Computed values

Q: What does r²SCAN on HSE06 geometries give for substitutional Se in silicon-I (spin-1/2 center with charge +1 and near-Td symmetry)?
A: The combined contribution of all selenium atoms to the net spin magnetisation is 0.02 electrons and the combined contribution of all silicon atoms to the net spin magnetisation is 0.98 electrons.